According to ωB97M-V/SMD//B3LYP-D4, the second intermediate in the aqueous cleavage of the Si-N bond of Si(NH2)(OH)2-NHSiH3 (a cluster model of silicon nitride) by water (3 further explicit waters, in pure water, associative path; at this point: adduct) has a Si-N Wiberg bond order (bond to the leaving group) of 0.45, an intrinsic atomic orbital charge on the central Si of 1.83 e and an intrinsic atomic orbital charge on the leaving N of -0.95 e.